Simulation summary

1. NaNbN<sub>2</sub>(0001) (space group R-3m, rhombohedral), terminated by half a layer of Na, with N beneath: r²SCAN (remark: The ionisation energy lies outside the usual range, so it may be wrong) outward relaxation of surface Na atoms relative to the slab center -0.27 Å
2. ZrGeO<sub>4</sub>(101) (space group I4<sub>1</sub>/a, tetragonal), O-terminated, with Ge, O and O beneath: r²SCAN outward relaxation of surface O atoms relative to the slab center 0.04 Å
3. SiSeS(100) (space group C2/m, monoclinic), Se-terminated, with S beneath: r2SCAN+rVV10 outward relaxation of surface Se atoms relative to the slab center 0.08 Å
4. Ni8N (space group Fm-3m), (111) surface, ending in half a plane of N over 4 Ni: r²SCAN outward relaxation of surface N atoms relative to the slab center -0.18 Å
5. MoO(HSO<sub>4</sub>)(SO<sub>4</sub>) (space group P2<sub>1</sub>/c, monoclinic), (100)-oriented surface, O-terminated, with O and S beneath: r2SCAN+U+rVV10 outward relaxation of surface O atoms relative to the slab center 0.01 Å
6. SrZn2Sb2 (space group P-3m1), (0001) surface, ending in Zn over Sb: r2SCAN+rVV10 outward relaxation of surface Zn atoms relative to the slab center -0.33 Å
7. TiPd<sub>2</sub>(110) (space group I4/mmm, tetragonal), TiPd<sub>2</sub>-terminated, with TiPd<sub>2</sub> beneath: r²SCAN outward relaxation of surface Ti atoms relative to the slab center -0.08 Å, outward relaxation of surface Pd atoms relative to the slab center -0.07 Å
8. PrSbTe (space group P4/nmm), (001) surface, ending in Te over Pr: r2SCAN+rVV10 outward relaxation of surface Te atoms relative to the slab center 0.06 Å